1. MoP (molybdenum monophosphide) in #156, neutral molybdenum-on-phosphorus antisite defect (Mo_P), biaxially strained by +2.4% in the (0001) plane, supercell of 36 atoms, phosphorus-rich: GGA-PBEsol energy of formation 6.0 eV
2. Ti2CS MAX phase, neutral titanium monovacancy (V_Ti), 32-atom supercell, referenced to the pure elements: SevenNet-l3i5 (machine-learned potential) energy of formation 4.3 eV
3. Ru3TiO8 in #148, neutral hydrogen at an interstitial site (H_i), 24-atom supercell, referenced to the pure elements: GGA-PBEsol energy of formation -0.8 eV
4. MoWTe4 in #187, neutral molybdenum interstitial (Mo_i), 24-atom supercell, referenced to the pure elements: rev-vdW-DF2 energy of formation 2.7 eV